{"compound": "zinc-blende GaAs", "space_group": "F-43m", "system": "Ga on As's site next to S on As's site, charge 0, spin 1/2, about C1 symmetry", "method": "HSE06", "remark": "sensitive to the k-mesh", "total net spin on arsenic atoms [electrons]": 0.38, "total net spin on gallium atoms [electrons]": 0.62, "total net spin on sulfur atoms [electrons]": 0.00}
{"compound": "Ge-I", "system": "As–vacancy defect pair (As_Ge–V_Ge), at the measured lattice, charge 0, spin 1/2, about Cs symmetry", "method": "DD-PBE0 on HSE06 geometries", "remark": "probably depends on the cell's size; sensitive to the k-mesh", "total net spin on arsenic atoms [electrons]": 0.01, "total net spin on germanium atoms [electrons]": 0.99}